Simulation summary

According to ωB97X-D3(BJ), the gas-phase addition TS for MoO2Br2 + BH3 → MoH(O)(BH2O)Br2 (singlet PES, step 2/2) has a r(B–H) of the scissile bond of 2.24 angstrom, a bond order (Mayer) of the B–H bond broken on going from reactants to products of 0.05, a molybdenum–hydrogen distance for the bond that the reaction forms of 1.68 angstrom, a Mayer bond order (MBO) of the Mo–H bond created during the reaction of 0.87, a boron–oxygen distance for the bond that the reaction forms of 1.38 angstrom and a Mayer bond order (MBO) of the B–O bond created during the reaction of 1.06.
According to ωB97X-D3(BJ), gaseous BH2(NCO)⁻ (doublet, anion of: (isocyanato)borane) has a distance from central B to ligand H of 1.206 angstrom, an interatomic distance d(B-N) of 1.476 angstrom, a hydrogen–boron–hydrogen angle of 124 ° and a θ(H–B–N) of 118 °.
At the ωB97X-D3(BJ) level, gaseous BH2⁺ (singlet, cation of: boron dihydride) shows a distance from central B to ligand H of 1.179 angstrom and a hydrogen–boron–hydrogen angle of 180 °.
At the ωB97X-D3(BJ) level, the gas-phase ligand-exchange reaction RhCl3 + BH3 → RhHCl2 + BH2Cl shows a B–H interatomic distance for the bond undergoing reaction in the second reactant of 1.20 angstrom, a B–H Mayer bond order in the second reactant (reacting bond) of 0.98 and a net atomic charge of B in the second reactant from Hirshfeld analysis of 0.18 e.